AlBaSn3 (Cm) by r²SCAN => E_f -0.42 eV atom⁻¹
HfSe3Ti (P-31c) by r2SCAN+rVV10 => E_f -1.44 eV atom⁻¹